Simulation summary

ZrNi5B2 [Immm]; PBEsol; θD^el: 577.6 K